## TiRuCu2 (space group No. 123)
HSE results
heat of formation: -0.27 eV/atom